{"compound": "α-cristobalite SiO2(101) with 4.9 single silanols per nm²", "system": "C atom (in C3H9O4Si; bonded to 2 H, O and C) of the adsorbed product of the step O-SiHMe(OEt)* + O3 → O-SiH(OEt)(OOOMe)* (earlier: SiHMe(OEt)2 binds at O-H and loses OEt as EtOH), coverage 0.61 per nm²", "method": "HSE06 ΔSCF on r2SCAN+rVV10 geometries", "remark": "not checked against measurements; the product may have lower forms", "core-level C 1s binding-energy shift (relative to C bonded to 2 H, O and C in gaseous SiHMe(OEt)2) [eV]": 0.19}
{"compound": "hydroxylated monoclinic HfO2(-111), with 2.3 terminal OH and 2.3 bridging OH per nm²", "system": "C atom (in C4H11HfN2; bonded to 2 H, N and Hf) of the adsorbed product of the step O-Hf(NMe2)3* → O-Hf(NMe2)(NMeCH2)* + HNMe2 (earlier: Hf(NMe2)4 binds at O-H and loses NMe2 as HNMe2), coverage 0.76 per nm²", "method": "PBEsol ΔSCF on r2SCAN+rVV10 geometries", "remark": "not checked against measurements; the product may have lower forms", "core-level C 1s binding-energy shift (relative to C bonded to 3 H and N in gaseous Hf(NMe2)4, a mean over 8 such atoms) [eV]": -2.22}
{"compound": "hydroxylated α-Al2O3(0001), with 15.3 bridging OH per nm²", "system": "C atom (bonded to 3 H and C; one of 3 alike) of intact adsorbed Ta(NtBu)(NMe2)3, coverage 0.73 per nm²", "method": "HSE06 ΔSCF on r2SCAN+rVV10 geometries", "remark": "not checked against measurements", "core-level C 1s binding-energy shift (relative to C bonded to 3 H and C in gaseous Ta(NtBu)(NMe2)3) [eV]": -0.95}